Relaxed structures from a DFT study of Si on S's site in Ge4Se3S (P-1)

They can include metastable forms and reference structures, such as a clean host or a free molecule. Learned potentials proposed many of the starting structures, and made any amorphous part.

A periodic cell (Ge32S7Se24Si, charge -2), relaxed in r2SCAN+rVV10 with forces of up to 0.11 eV/Å left:
64
Lattice="-11.7588 0.0165 -0.0215 3.5389 -2.9523 -10.8487 -3.7098 -11.5476 0.0072" pbc="T T T"
Ge -6.979 -7.557 -9.705
Ge -4.584 -4.813 -9.571
Ge -11.72 -13.472 -9.522
Ge -5.875 -13.472 -9.522
Ge -9.332 -10.511 -9.485
Ge -1.023 -7.731 -9.493
Ge -3.386 -10.622 -9.409
Ge 1.458 -4.86 -9.362
Se -1.08 -5.202 -9.262
Se -7.044 -5.106 -9.319
Se -2.454 -13.86 -9.216
Se -8.375 -13.802 -9.238
Se -5.916 -10.949 -9.225
Se -0.068 -10.939 -9.243
Se -3.534 -8.099 -9.222
Se -9.489 -7.984 -9.247
S -4.07 -5.179 -7.162
S -8.848 -10.883 -7.108
Se -6.525 -7.94 -7.141
S -2.958 -10.984 -7.035
Se -0.642 -8.031 -6.985
S -10.055 -5.124 -7.003
Se -1.71 -2.282 -7.038
Se -7.608 -2.102 -7.015
Ge -6.469 -10.446 -6.764
Ge -4.031 -7.545 -6.76
Ge -1.67 -4.833 -6.758
Ge -8.807 -13.295 -6.736
Ge -12.329 -10.61 -6.693
Ge -9.896 -7.523 -6.715
Ge 0.801 -1.851 -6.711
Ge -7.817 -4.512 -5.98
Ge -4.347 -9.801 -4.162
Ge -2.035 -6.962 -4.158
Ge 0.411 -4.021 -4.225
Ge -8.978 -1.139 -4.248
Ge -3.098 -1.13 -4.164
Ge -10.239 -9.728 -4.144
Ge -7.97 -6.835 -4.05
Ge -5.557 -3.897 -4.027
Si -8.937 -3.582 -3.951
Se -10.152 -12.253 -3.861
Se -11.295 -6.558 -3.856
Se -4.292 -12.308 -3.783
S -7.872 -9.292 -3.833
S -1.983 -9.35 -3.77
Se -5.464 -6.438 -3.814
S -3.136 -3.528 -3.817
Se -4.903 -9.348 -1.677
Se -2.508 -6.424 -1.66
Se -11.881 -3.633 -1.733
Se -9.38 -0.677 -1.726
Se -3.54 -0.643 -1.663
Se -10.765 -9.363 -1.646
Se -8.36 -6.466 -1.577
Ge -8.509 -3.909 -1.551
Se -5.981 -3.548 -1.565
Ge -7.418 -9.667 -1.464
Ge -2.642 -3.883 -1.456
Ge -13.288 -9.717 -1.419
Ge -10.87 -6.829 -1.336
Ge -4.982 -6.834 -1.318
Ge -6.047 -1.006 -1.341
Ge -0.056 -1.174 -1.181

A periodic cell (Ge32S7Se24Si), relaxed in r2SCAN+rVV10:
64
Lattice="-11.7588 0.0165 -0.0215 3.5389 -2.9523 -10.8487 -3.7098 -11.5476 0.0072" pbc="T T T"
Ge -11.778 -13.455 -9.47
Ge -5.919 -13.415 -9.539
Ge -6.928 -7.72 -9.539
Ge -1.069 -7.633 -9.489
Ge -4.542 -4.809 -9.485
Ge -9.33 -10.611 -9.443
Ge -3.442 -10.528 -9.397
Ge 1.318 -4.773 -9.42
Se -9.449 -8.063 -9.273
Se -7.061 -5.174 -9.295
Se -8.416 -13.797 -9.24
Se -0.08 -10.956 -9.152
Se -5.971 -10.881 -9.198
Se -3.564 -7.993 -9.16
Se -2.522 -13.825 -9.127
Se -1.164 -5.107 -9.135
S -8.886 -10.934 -7.062
S -4.242 -5.097 -7.073
S -3.023 -10.883 -7.019
Se -6.555 -7.976 -7.007
Se -0.622 -7.997 -7.005
S -9.812 -5.267 -7.043
Se -7.602 -2.293 -6.984
Se -1.783 -2.164 -7.015
Ge -9.843 -7.733 -6.759
Ge -7.35 -4.838 -6.788
Ge -8.799 -13.353 -6.726
Ge -12.396 -10.531 -6.652
Ge -6.507 -10.534 -6.703
Ge -4.072 -7.477 -6.656
Ge -2.998 -13.284 -6.63
Ge -1.773 -4.688 -6.62
Ge -11.038 -4.376 -5.067
Ge -6.849 -12.647 -4.176
Ge -2.046 -6.927 -4.167
Ge -12.871 -12.626 -4.116
Ge -10.278 -9.77 -4.134
Ge -4.425 -9.698 -4.093
Ge -5.46 -3.947 -4.089
Ge -7.936 -6.873 -4.046
Se -11.272 -6.647 -3.938
S -3.032 -3.546 -3.928
Se -10.296 -12.319 -3.819
Se -4.346 -12.237 -3.813
S -7.889 -9.32 -3.795
S -2.039 -9.296 -3.783
Se -5.393 -6.491 -3.808
Si -9.45 -3.465 -3.447
Se -11.453 -3.504 -1.946
Se -2.421 -6.364 -1.656
Ge -2.345 -3.848 -1.655
Se -3.587 -0.675 -1.665
Se -10.809 -9.323 -1.639
Se -4.917 -9.318 -1.598
Se -8.293 -6.527 -1.552
Se -5.841 -3.591 -1.611
Se -9.486 -0.511 -1.632
Ge -7.444 -9.684 -1.423
Ge -13.346 -9.557 -1.422
Ge -10.836 -6.781 -1.386
Ge -4.936 -6.769 -1.301
Ge -8.346 -4.016 -1.273
Ge -6.069 -1.056 -1.347
Ge -0.139 -1.09 -1.308

A periodic cell (Ge32S7Se24Si, atomic moments summing to 1.2 μB), relaxed in r2SCAN+rVV10:
64
Lattice="-11.7588 0.0165 -0.0215 3.5389 -2.9523 -10.8487 -3.7098 -11.5476 0.0072" pbc="T T T"
Ge -6.956 -7.645 -9.573
Ge -11.776 -13.441 -9.549
Ge -5.863 -13.443 -9.512
Ge -9.334 -10.575 -9.463
Ge -1.072 -7.686 -9.479
Ge -4.525 -4.813 -9.455
Ge -3.417 -10.576 -9.383
Ge 1.36 -4.815 -9.432
Se -9.467 -8.036 -9.27
Se -7.041 -5.131 -9.256
Se -8.371 -13.81 -9.248
Se -2.498 -13.832 -9.178
Se -5.946 -10.915 -9.202
Se -0.083 -10.939 -9.172
Se -3.57 -8.045 -9.167
Se -1.145 -5.156 -9.177
S -8.874 -10.932 -7.089
Se -6.55 -7.965 -7.057
S -9.941 -5.185 -7.075
S -4.115 -5.129 -7.072
Se -7.595 -2.231 -7.052
S -3.001 -10.942 -7.012
Se -0.633 -8.018 -6.977
Se -1.742 -2.21 -7.005
Ge -9.86 -7.607 -6.753
Ge -8.78 -13.351 -6.747
Ge -12.379 -10.553 -6.677
Ge -6.502 -10.507 -6.722
Ge -4.049 -7.524 -6.685
Ge -7.568 -4.767 -6.711
Ge -1.712 -4.744 -6.668
Ge 0.773 -1.81 -6.664
Ge -11.185 -4.102 -4.342
Ge -8.817 -1.266 -4.229
Ge -3.13 -1.128 -4.155
Ge -10.237 -9.69 -4.145
Ge -4.378 -9.745 -4.145
Ge -2.055 -6.957 -4.148
Ge -8.006 -6.742 -4.044
Ge -5.666 -3.869 -4.002
Se -11.298 -6.581 -3.852
Si -8.765 -3.732 -3.896
Se -4.305 -12.269 -3.837
Se -10.117 -12.239 -3.844
S -2.001 -9.352 -3.786
S -7.894 -9.254 -3.823
Se -5.501 -6.396 -3.832
S -3.151 -3.518 -3.835
Se -11.82 -3.613 -1.845
Se -9.395 -0.718 -1.769
Se -4.927 -9.303 -1.663
Se -2.515 -6.427 -1.662
Se -10.78 -9.35 -1.646
Se -3.553 -0.619 -1.646
Ge -7.442 -9.63 -1.469
Se -8.373 -6.445 -1.538
Ge -2.588 -3.876 -1.516
Se -5.949 -3.528 -1.501
Ge -13.293 -9.737 -1.444
Ge -8.456 -3.902 -1.431
Ge -0.111 -1.145 -1.366
Ge -10.887 -6.81 -1.316
Ge -5.003 -6.791 -1.332
Ge -6.04 -0.984 -1.306

A periodic cell (Ge32S7Se24Si, charge +2), relaxed in r2SCAN+rVV10:
64
Lattice="-11.7588 0.0165 -0.0215 3.5389 -2.9523 -10.8487 -3.7098 -11.5476 0.0072" pbc="T T T"
Ge -7.007 -7.568 -9.597
Ge -11.771 -13.439 -9.481
Ge -5.897 -13.396 -9.54
Ge -9.318 -10.588 -9.453
Ge -0.999 -7.621 -9.54
Ge -3.419 -10.622 -9.403
Ge 1.271 -4.72 -9.442
Se -5.951 -10.855 -9.254
Se -9.46 -8.005 -9.315
Ge -4.6 -4.703 -9.338
Se -2.525 -13.776 -9.156
Se -8.406 -13.732 -9.2
Se -0.073 -10.931 -9.179
Se -3.513 -8.038 -9.173
Se -7.122 -5.076 -9.219
Se -1.197 -5.113 -9.142
S -8.863 -10.901 -7.071
S -2.991 -10.884 -7.036
Se -6.552 -8.005 -7.031
Se -0.634 -8.015 -7.039
S -9.883 -5.217 -7.03
S -4.296 -5.036 -6.968
Se -7.636 -2.235 -6.958
Se -1.793 -2.163 -7.009
Ge -9.882 -7.695 -6.809
Ge -8.818 -13.304 -6.685
Ge -6.47 -10.579 -6.739
Ge -12.354 -10.543 -6.696
Ge -7.443 -4.749 -6.726
Ge -3.002 -13.32 -6.647
Ge -1.785 -4.673 -6.626
Ge -4.115 -7.389 -6.537
Ge 0.624 -4.421 -5.049
Ge -7.732 -7.14 -4.712
Ge -2.162 -7.011 -4.16
Ge -10.269 -9.8 -4.143
Ge -4.369 -9.791 -4.125
Ge -5.458 -3.985 -4.089
Ge -3.097 -1.124 -4.136
Se -11.43 -6.688 -4.024
S -7.855 -9.404 -3.875
Se -5.352 -6.544 -3.879
S -3.051 -3.573 -3.857
Ge -8.995 -1.335 -3.88
Se -4.282 -12.312 -3.816
S -1.999 -9.387 -3.792
Se -10.22 -12.356 -3.749
Si -9.598 -3.797 -3.242
Se -8.596 -5.782 -2.214
Se -10.723 -9.259 -1.666
Se -11.49 -3.556 -1.737
Se -4.853 -9.403 -1.626
Se -2.479 -6.428 -1.634
Ge -2.457 -3.914 -1.551
Se -3.534 -0.6 -1.619
Ge -7.388 -9.612 -1.487
Ge -10.948 -6.692 -1.517
Se -5.734 -3.547 -1.511
Se -9.434 -0.559 -1.508
Ge -13.261 -9.575 -1.427
Ge -4.975 -6.887 -1.338
Ge -0.124 -1.06 -1.307
Ge -5.99 -1.016 -1.264
Ge -8.019 -3.91 -0.48

A periodic cell (Ge32S7Se24Si, charge -1, atomic moments summing to 0.6 μB), relaxed in r2SCAN+rVV10:
64
Lattice="-11.7588 0.0165 -0.0215 3.5389 -2.9523 -10.8487 -3.7098 -11.5476 0.0072" pbc="T T T"
Ge -6.976 -7.565 -9.661
Ge -11.738 -13.47 -9.516
Ge -5.876 -13.467 -9.514
Ge -9.335 -10.519 -9.472
Ge -1.05 -7.729 -9.494
Ge -4.585 -4.809 -9.54
Ge -3.399 -10.618 -9.404
Ge 1.433 -4.852 -9.362
Se -9.487 -7.985 -9.252
Se -1.101 -5.198 -9.253
Se -7.052 -5.105 -9.294
Se -2.472 -13.852 -9.218
Se -8.379 -13.8 -9.24
Se -5.926 -10.942 -9.225
Se -0.073 -10.935 -9.204
Se -3.556 -8.09 -9.226
S -8.858 -10.885 -7.099
Se -6.535 -7.947 -7.118
S -4.085 -5.167 -7.138
S -2.986 -10.973 -7.03
Se -0.655 -8.026 -6.986
S -10.065 -5.126 -6.999
Se -1.725 -2.27 -7.027
Se -7.623 -2.112 -7.011
Ge -6.475 -10.459 -6.757
Ge -4.038 -7.546 -6.757
Ge -1.691 -4.824 -6.755
Ge -8.813 -13.298 -6.744
Ge -12.36 -10.577 -6.692
Ge -9.899 -7.535 -6.729
Ge 0.787 -1.849 -6.717
Ge -7.832 -4.516 -6.045
Ge -4.337 -9.818 -4.163
Ge -10.242 -9.695 -4.151
Ge 0.418 -4.05 -4.179
Ge -3.052 -1.153 -4.189
Ge -8.915 -1.147 -4.169
Ge -2.058 -6.979 -4.145
Ge -7.941 -6.88 -4.114
Ge -5.5 -3.914 -4.08
Si -8.931 -3.6 -3.989
Se -10.16 -12.228 -3.861
Se -11.316 -6.547 -3.853
Se -4.264 -12.322 -3.764
S -1.969 -9.374 -3.768
S -7.865 -9.313 -3.846
Se -5.442 -6.454 -3.827
S -3.094 -3.561 -3.817
Se -4.901 -9.356 -1.676
Se -11.868 -3.65 -1.707
Se -9.358 -0.684 -1.689
Se -3.539 -0.648 -1.684
Se -10.755 -9.347 -1.649
Se -2.507 -6.452 -1.639
Se -8.362 -6.43 -1.632
Ge -8.512 -3.882 -1.551
Se -5.983 -3.548 -1.611
Ge -7.409 -9.675 -1.474
Ge -13.272 -9.703 -1.41
Ge -2.636 -3.909 -1.449
Ge -10.856 -6.81 -1.329
Ge -4.991 -6.846 -1.324
Ge -6.031 -1.014 -1.334
Ge -0.043 -1.189 -1.142

A periodic cell (Ge32S7Se24Si, charge +1, atomic moments summing to 0.6 μB), relaxed in r2SCAN+rVV10:
64
Lattice="-11.7588 0.0165 -0.0215 3.5389 -2.9523 -10.8487 -3.7098 -11.5476 0.0072" pbc="T T T"
Ge -11.781 -13.441 -9.474
Ge -5.913 -13.409 -9.536
Ge -6.933 -7.675 -9.55
Ge -1.056 -7.639 -9.506
Ge -9.329 -10.595 -9.437
Ge -3.44 -10.55 -9.399
Ge -4.536 -4.784 -9.447
Ge 1.31 -4.757 -9.417
Se -9.437 -8.041 -9.261
Se -7.058 -5.14 -9.25
Se -8.413 -13.789 -9.224
Se -5.972 -10.878 -9.209
Se -3.553 -8.003 -9.187
Se -2.529 -13.811 -9.137
Se -0.081 -10.939 -9.148
Se -1.17 -5.111 -9.149
S -8.885 -10.921 -7.059
S -3.028 -10.886 -7.024
Se -6.545 -7.974 -7.027
Se -0.62 -8.005 -7.015
S -9.825 -5.25 -7.009
S -4.203 -5.094 -7.042
Se -7.613 -2.271 -6.98
Se -1.784 -2.158 -7.01
Ge -7.376 -4.802 -6.755
Ge -8.809 -13.338 -6.717
Ge -6.501 -10.531 -6.712
Ge -9.845 -7.727 -6.748
Ge -4.055 -7.496 -6.675
Ge -2.991 -13.291 -6.643
Ge -0.639 -10.551 -6.645
Ge -1.756 -4.68 -6.647
Ge -11.044 -4.419 -5.033
Ge -6.834 -12.666 -4.188
Ge -2.081 -6.931 -4.174
Ge -5.415 -3.986 -4.172
Ge -10.296 -9.768 -4.142
Ge -4.435 -9.7 -4.095
Ge -7.902 -6.934 -4.145
Ge -9.158 -1.084 -4.009
Se -11.309 -6.651 -3.933
S -3.005 -3.567 -3.921
Se -10.336 -12.319 -3.801
Se -4.342 -12.234 -3.795
S -7.895 -9.353 -3.809
S -2.051 -9.297 -3.774
Se -5.375 -6.522 -3.832
Si -9.553 -3.454 -3.352
Se -11.502 -3.473 -1.862
Se -2.441 -6.375 -1.661
Se -5.846 -3.601 -1.661
Se -3.599 -0.683 -1.679
Se -10.819 -9.308 -1.646
Se -4.931 -9.328 -1.601
Se -8.306 -6.531 -1.627
Ge -2.399 -3.859 -1.625
Se -9.513 -0.48 -1.577
Ge -7.456 -9.696 -1.426
Ge -13.358 -9.514 -1.411
Ge -10.835 -6.776 -1.375
Ge -4.957 -6.785 -1.311
Ge -6.069 -1.073 -1.33
Ge -0.184 -1.039 -1.283
Ge -8.284 -4.066 -1.229

A periodic cell (Ge32S7Se24Si, charge +4), relaxed in r2SCAN+rVV10 with forces of up to 0.12 eV/Å left:
64
Lattice="-11.7588 0.0165 -0.0215 3.5389 -2.9523 -10.8487 -3.7098 -11.5476 0.0072" pbc="T T T"
Ge -11.917 -13.412 -9.79
Ge -3.514 -10.626 -9.58
Ge -5.849 -13.466 -9.521
Ge -9.266 -10.606 -9.462
Ge -0.943 -7.735 -9.446
Ge -6.97 -7.641 -9.403
Ge 1.38 -4.884 -9.369
Ge -4.537 -4.781 -9.373
Se -2.557 -13.887 -9.223
Se -8.373 -13.829 -9.244
Se -5.989 -10.942 -9.156
Se -9.447 -8.064 -9.216
Se -3.494 -8.067 -9.196
Se -1.134 -5.232 -9.156
Se -0.095 -10.954 -9.125
Se -7.037 -5.113 -9.129
S -8.843 -10.925 -7.106
S -3.121 -10.926 -7.117
Se -7.503 -2.303 -7.084
S -9.939 -5.218 -6.995
Se -1.7 -2.29 -6.988
Ge -0.875 -10.587 -6.854
Se -0.608 -8.161 -6.863
Se -6.509 -7.994 -6.945
S -3.979 -5.202 -6.946
Ge -2.948 -13.359 -6.773
Ge -8.672 -13.329 -6.768
Ge -9.787 -7.654 -6.685
Ge -7.576 -4.901 -6.653
Ge -1.535 -4.826 -6.65
Ge -6.484 -10.562 -6.645
Ge -4.015 -7.62 -6.601
Ge -12.037 -12.477 -5.22
Ge -5.115 -4.216 -4.811
Ge -3.069 -1.251 -4.17
Se -9.945 -11.858 -4.135
Ge -10.214 -9.316 -4.081
Ge -1.913 -6.952 -4.06
Ge -4.324 -9.76 -4.044
Ge -7.85 -6.735 -3.95
Ge 0.341 -3.72 -3.981
Se -4.286 -12.32 -3.751
S -1.926 -9.428 -3.792
Se -5.316 -6.565 -3.82
S -2.979 -3.67 -3.803
S -7.841 -9.139 -3.736
Se -11.173 -6.349 -3.745
Si -9.234 -2.365 -3.382
Se -7.171 -3.312 -2.694
Ge -6.345 -0.972 -1.691
Se -3.74 -0.776 -1.724
Se -10.794 -9.368 -1.585
Se -2.394 -6.574 -1.557
Se -9.527 -0.853 -1.579
Ge -13.291 -9.738 -1.495
Se -4.901 -9.379 -1.541
Se -11.927 -3.568 -1.519
Ge -7.468 -9.771 -1.384
Se -8.344 -6.542 -1.415
Ge -2.683 -4.041 -1.407
Ge -10.888 -6.822 -1.254
Ge -4.908 -6.828 -1.316
Ge -0.308 -1.076 -1.25
Ge -8.436 -4.242 -0.454

A periodic cell (Ge32S7Se24Si, charge +3, atomic moments summing to 0.6 μB), relaxed in r2SCAN+rVV10 with forces of up to 0.12 eV/Å left:
64
Lattice="-11.7588 0.0165 -0.0215 3.5389 -2.9523 -10.8487 -3.7098 -11.5476 0.0072" pbc="T T T"
Ge -11.887 -13.328 -9.769
Ge -5.82 -13.475 -9.503
Ge -9.319 -10.565 -9.459
Ge -3.455 -10.622 -9.506
Ge -0.966 -7.633 -9.481
Ge -7.003 -7.674 -9.394
Ge -4.542 -4.798 -9.392
Ge 1.353 -4.771 -9.4
Se -8.354 -13.841 -9.247
Se -2.544 -13.777 -9.205
Se -5.953 -10.944 -9.185
Se -0.103 -10.882 -9.155
Se -3.498 -8.055 -9.205
Se -9.484 -8.031 -9.17
Se -1.168 -5.114 -9.215
Se -7.053 -5.143 -9.144
S -8.836 -10.948 -7.1
S -3.061 -10.854 -7.084
Se -7.507 -2.283 -7.103
S -4.012 -5.184 -6.959
S -9.962 -5.102 -7.026
Se -1.697 -2.227 -6.973
Se -6.529 -7.999 -6.937
Se -0.677 -7.917 -6.941
Ge -8.68 -13.343 -6.777
Ge -2.921 -13.258 -6.725
Ge -6.472 -10.571 -6.691
Ge -0.745 -10.466 -6.741
Ge -7.581 -4.833 -6.701
Ge -1.553 -4.792 -6.695
Ge -4.037 -7.603 -6.594
Ge -9.904 -7.515 -6.65
Ge -12.193 -12.629 -5.129
Ge -5.156 -4.21 -4.765
Ge -3.075 -1.242 -4.189
Se -10.025 -11.986 -4.108
Ge -4.336 -9.791 -4.086
Ge -10.221 -9.462 -4.149
Ge -1.932 -6.971 -4.09
Ge -7.873 -6.793 -4.001
Ge -11.308 -3.813 -3.924
Se -4.278 -12.338 -3.77
S -1.929 -9.445 -3.824
S -7.859 -9.198 -3.769
Se -5.331 -6.579 -3.837
Se -11.182 -6.408 -3.751
S -2.986 -3.67 -3.819
Si -9.055 -2.621 -3.26
Se -6.944 -3.407 -2.462
Se -3.702 -0.774 -1.719
Se -10.793 -9.4 -1.638
Se -4.894 -9.384 -1.578
Se -2.41 -6.576 -1.59
Ge -6.288 -0.967 -1.636
Se -9.493 -0.941 -1.616
Ge -13.275 -9.807 -1.53
Se -8.35 -6.583 -1.455
Se -12.009 -3.592 -1.499
Ge -7.459 -9.772 -1.403
Ge -2.757 -4.039 -1.428
Ge -4.918 -6.849 -1.314
Ge -0.285 -1.095 -1.261
Ge -10.875 -6.872 -1.242
Ge -8.437 -4.3 -0.455

A periodic cell (Ge32S7Se24Si, charge +4), relaxed in r2SCAN+rVV10:
64
Lattice="-11.7588 0.0165 -0.0215 3.5389 -2.9523 -10.8487 -3.7098 -11.5476 0.0072" pbc="T T T"
Ge -7.111 -7.437 -9.72
Ge -11.764 -13.383 -9.552
Ge -5.922 -13.41 -9.597
Ge -1.011 -7.604 -9.552
Ge 1.231 -4.644 -9.626
Ge -3.384 -10.563 -9.495
Ge -9.345 -10.463 -9.383
Ge -4.585 -4.649 -9.373
Se -2.535 -13.706 -9.296
Se -9.533 -7.919 -9.277
Se -1.224 -5.072 -9.273
Se -8.427 -13.684 -9.203
Se -5.913 -10.866 -9.167
Se -0.082 -10.86 -9.243
Se -3.519 -8.013 -9.17
Se -7.109 -4.967 -9.213
S -2.997 -10.837 -7.114
S -9.925 -5.118 -7.137
Se -1.799 -2.096 -7.085
S -8.943 -10.8 -7.018
Se -0.666 -7.952 -7.032
Se -6.574 -7.875 -7
S -4.144 -5.02 -6.975
Se -7.683 -2.132 -7.008
Ge -2.978 -13.252 -6.806
Ge -0.617 -10.492 -6.772
Ge -9.915 -7.585 -6.781
Ge -1.757 -4.598 -6.847
Ge -8.879 -13.227 -6.662
Ge -7.528 -4.632 -6.737
Ge -6.611 -10.396 -6.518
Ge -4.096 -7.395 -6.489
Ge 0.526 -4.264 -5.294
Ge -7.676 -7.028 -4.704
Ge -12.761 -12.049 -4.176
Ge -5.396 -3.943 -4.154
Ge -4.278 -9.869 -4.124
Ge -10.177 -9.528 -4.129
Ge -2.089 -7.013 -4.097
Ge -3.098 -1.157 -4.122
Se -11.333 -6.472 -4.044
Se -10.271 -12.066 -3.851
S -7.771 -9.33 -3.922
Se -5.303 -6.489 -3.906
Se -4.285 -12.407 -3.832
S -2.999 -3.575 -3.819
S -1.874 -9.491 -3.73
Si -10.112 -4.672 -3.028
Se -8.627 -6.109 -1.799
Se -4.809 -9.406 -1.671
Se -9.398 -0.755 -1.658
Se -3.593 -0.601 -1.653
Se -10.692 -9.331 -1.567
Se -2.449 -6.511 -1.616
Se -5.83 -3.502 -1.612
Ge -7.335 -9.615 -1.516
Ge -2.588 -3.992 -1.46
Se -11.678 -3.713 -1.503
Ge -4.953 -6.896 -1.375
Ge -13.193 -9.762 -1.276
Ge -0.108 -1.134 -1.346
Ge -6.084 -0.965 -1.343
Ge -8.043 -3.967 -0.451
Ge -10.684 -7.061 -0.439

A periodic cell (Ge32S7Se24Si, charge +2), relaxed in r2SCAN+rVV10 with forces of up to 0.11 eV/Å left:
64
Lattice="-11.7588 0.0165 -0.0215 3.5389 -2.9523 -10.8487 -3.7098 -11.5476 0.0072" pbc="T T T"
Ge -11.87 -13.315 -9.736
Ge -5.838 -13.459 -9.51
Ge -9.337 -10.56 -9.458
Ge -1.01 -7.579 -9.481
Ge -3.423 -10.612 -9.441
Ge -7.036 -7.668 -9.405
Ge -4.559 -4.8 -9.408
Ge 1.327 -4.734 -9.408
Se -8.374 -13.836 -9.269
Se -2.545 -13.745 -9.224
Se -5.943 -10.923 -9.204
Se -0.106 -10.861 -9.234
Se -9.507 -8.029 -9.155
Se -3.524 -8.043 -9.179
Se -7.076 -5.141 -9.168
Se -1.204 -5.057 -9.224
S -8.838 -10.96 -7.094
S -3.004 -10.855 -7.052
Se -7.536 -2.258 -7.093
Se -0.707 -7.829 -6.975
S -9.975 -5.053 -7.039
S -4.065 -5.148 -6.973
Se -1.736 -2.19 -6.995
Se -6.556 -7.994 -6.949
Ge -8.699 -13.356 -6.79
Ge -2.925 -13.258 -6.707
Ge -6.47 -10.57 -6.714
Ge -0.632 -10.429 -6.711
Ge -7.589 -4.786 -6.729
Ge -1.614 -4.754 -6.698
Ge -4.072 -7.561 -6.573
Ge -9.958 -7.455 -6.64
Ge -12.303 -12.708 -4.997
Ge -5.233 -4.163 -4.699
Ge -10.216 -9.543 -4.173
Ge -3.081 -1.205 -4.204
Ge -4.329 -9.802 -4.127
Ge -1.945 -6.977 -4.113
Se -10.061 -12.058 -4.046
Ge -7.894 -6.824 -4.04
Se -5.351 -6.566 -3.86
S -3.02 -3.64 -3.852
Se -4.272 -12.338 -3.801
S -1.92 -9.443 -3.845
S -7.855 -9.224 -3.782
Se -11.191 -6.434 -3.755
Ge -11.165 -3.876 -3.847
Si -8.863 -2.823 -3.198
Se -6.725 -3.471 -2.275
Se -10.784 -9.425 -1.654
Se -9.45 -1.025 -1.674
Se -3.646 -0.752 -1.712
Ge -13.254 -9.89 -1.561
Se -4.877 -9.374 -1.619
Se -2.431 -6.543 -1.624
Ge -6.211 -0.975 -1.563
Se -8.354 -6.606 -1.479
Ge -2.804 -4.009 -1.468
Se -12.056 -3.6 -1.486
Ge -7.423 -9.753 -1.406
Ge -4.921 -6.852 -1.321
Ge -0.239 -1.111 -1.288
Ge -10.871 -6.908 -1.238
Ge -8.453 -4.328 -0.485

A periodic cell (Ge32S7Se24Si), relaxed in r2SCAN+rVV10 with forces of up to 0.11 eV/Å left:
64
Lattice="-11.7588 0.0165 -0.0215 3.5389 -2.9523 -10.8487 -3.7098 -11.5476 0.0072" pbc="T T T"
Ge -11.792 -13.375 -9.624
Ge -5.858 -13.438 -9.543
Ge -6.956 -7.715 -9.539
Ge -1.097 -7.583 -9.495
Ge -9.318 -10.58 -9.443
Ge -3.431 -10.515 -9.423
Ge -4.485 -4.858 -9.447
Ge 1.357 -4.781 -9.396
Se -8.356 -13.834 -9.289
Se -7.015 -5.178 -9.264
Se -2.488 -13.777 -9.2
Se -5.951 -10.901 -9.225
Se -0.081 -10.917 -9.172
Se -9.472 -8.061 -9.194
Se -1.162 -5.059 -9.165
Se -3.588 -7.995 -9.145
S -8.836 -10.968 -7.076
S -9.907 -5.116 -7.06
Se -7.484 -2.326 -7.08
S -2.999 -10.891 -7.033
Se -6.544 -7.975 -7.015
Se -0.664 -7.876 -6.989
S -4.105 -5.115 -7.035
Se -1.735 -2.171 -7.021
Ge -8.656 -13.382 -6.79
Ge -7.49 -4.887 -6.785
Ge -2.925 -13.282 -6.707
Ge -6.465 -10.529 -6.734
Ge -0.622 -10.46 -6.654
Ge -9.917 -7.523 -6.686
Ge -4.043 -7.514 -6.642
Ge -1.699 -4.715 -6.636
Ge -12.304 -12.847 -4.954
Ge -4.365 -9.767 -4.163
Ge -10.179 -9.707 -4.199
Ge -3.157 -1.151 -4.154
Ge -1.993 -6.923 -4.143
Ge 0.309 -3.824 -4.068
Ge -7.953 -6.846 -4.036
Ge -5.581 -3.921 -4.004
Se -10.049 -12.233 -3.909
S -1.953 -9.391 -3.894
Se -4.325 -12.304 -3.82
S -7.831 -9.273 -3.807
Se -5.439 -6.466 -3.793
Se -11.263 -6.418 -3.84
S -3.179 -3.569 -3.792
Si -9.164 -3.064 -3.385
Se -9.461 -1.042 -1.899
Se -10.795 -9.375 -1.714
Ge -13.263 -9.927 -1.64
Se -4.868 -9.36 -1.647
Se -8.358 -6.494 -1.557
Se -2.481 -6.501 -1.628
Se -12.032 -3.583 -1.62
Se -3.569 -0.656 -1.644
Se -5.96 -3.562 -1.511
Ge -7.396 -9.676 -1.43
Ge -2.757 -3.956 -1.413
Ge -6.09 -1.016 -1.352
Ge -4.965 -6.852 -1.307
Ge -10.886 -6.829 -1.345
Ge -0.192 -1.109 -1.313
Ge -8.432 -3.967 -1.199
